Calculated properties

1. monoclinic TmLuO2(O2) (P21/m): HSE06, on the structure from r²SCAN+rVV10, of the electrons alone, at long wavelengths refractive index n (HSE06) 1.911, birefringence at the HSE06 level 0.148
2. hexagonal NaSnP (P63mc): HSE06, on the structure from r²SCAN+rVV10, of the electrons alone, at long wavelengths refractive index n (HSE06) 2.995, birefringence at the HSE06 level 0.603